According to r²SCAN+rVV10, Re_4/α-cristobalite SiO2(101) with 4.9 single Si–OH groups per nm² (remark: this method missed its lab check; reactions weren't searched for, so a lower one may exist) has an energy of a form that breaks surface bonds, relative to the lowest intact form of -2.23 eV.